Calculated properties

r2SCAN predicts that tetragonal Ti2V5Al (#123) has an energy of formation of -0.17 eV per atom.

r2SCAN gives rhombohedral Co7Fe2Si3O16 (#160) a net moment of 0.54 μB per atom.

r2SCAN+rVV10 gives rhombohedral AgSnBr3 (#161) a net moment of 0.00 μB per atom.

r2SCAN+U predicts that cubic ErMn7O12 (#204) has an energy of formation of -2.25 eV per atom.

r2SCAN predicts that monoclinic NaCaFe2Te4 (#10) has a volume of 26.9 Å³ per atom.

r2SCAN predicts that monoclinic AlRuO3 (#15) has a density of 6.04 g/cm³, an energy above competing phases of 104 meV/atom, a cohesive energy of 5.77 eV/atom and a states at Fermi level of 0.20 per eV per atom.

HSE06 gives Th2HfZr3Se6S6 (P-1) a calculated band gap of 1.03 eV.

r2SCAN gives rhombohedral KBa3Ir2NbO12 (#160) a gain of a spin spiral over the lowest collinear order of 2.3 meV per magnetic atom, a twist of the spin spiral of 232 ° per nm, a period of the spin spiral of 16 Å and an angle from collinear of the spiral's nearest spins that turn of 66 °.